First-principles data

According to DFT-r2SCAN, neutral interstitial titanium in TiSi7C8 (Cm) (64-atom cell, from the pure elements) (remark: doubtful: the cell isn't fully relaxed) has a formation energy of 4.72 eV.
At the DFT-HSE06 level, a neutral missing cadmium atom (next to 2 Se and 2 Te) in Cd8SSe2Te5 (Pmm2) (32-atom cell, from the pure elements) (remark: doubtful: it includes the strain energy of another functional's geometry) shows a formation energy of 3.56 eV.
At the DFT-PBEsol level, a neutral missing chlorine atom (site 1 of 2) in BiAgLi2Cl6 (R3) (30-atom cell, from the pure elements) shows a formation energy of 2.89 eV.
At the DFT-PBEsol level, a neutral missing arsenic atom (next to 2 Cd and 6 Zn) in Zn3CdCsAs3 (Pmm2) (32-atom cell, from the pure elements) shows a formation energy of 0.90 eV.
At the SevenNet-0 (machine-learned potential) level, a neutral missing zinc atom (site 2 of 2) in Zn2Co2Ir2TiZr (P-4m2) (32-atom cell, from the pure elements) shows a formation energy of 2.05 eV.
At the PET-OMat-S (machine-learned potential) level, a neutral missing hafnium atom in TaHfC2 (R-3m) (28-atom cell, from the pure elements) shows a formation energy of 5.78 eV.
According to MACE-MPA-0 (machine-learned potential), a neutral missing sodium atom in SrNa2O2 (P-3m1) (45-atom cell, from the pure elements) has a formation energy of 1.32 eV.
At the r²SCAN+D3(BJ) level, a neutral molybdenum-on-tungsten antisite defect (site 2 of 2) in MoW2TaS8 (Cm) (24-atom cell, from the pure elements) shows a formation energy of -0.19 eV.
According to PET-OMat-S (machine-learned potential), a neutral La-on-Sc antisite in La2ScZrAs4 (P2/m) (32-atom cell, from the pure elements) has a formation energy of 0.05 eV.
At the MS-PBEl level, a neutral missing calcium atom (13-fold site) in Sn2Pd3Ca2 (R3m) (28-atom cell, from the pure elements) (remark: doubtful: it includes the strain energy of another functional's geometry) shows a formation energy of 0.86 eV.
At the DFT-HSE06 level, a neutral missing calcium atom in Au2Mg2Ca (P4/mmm) (30-atom cell, from the pure elements) (remark: doubtful: it includes the strain energy of another functional's geometry) shows a formation energy of 2.93 eV.
At the DFT-PBEsol level, a neutral Sc vacancy (10-fold site) in Sc2BiO (P4/nmm) (32-atom cell, from the pure elements) shows a formation energy of 1.39 eV.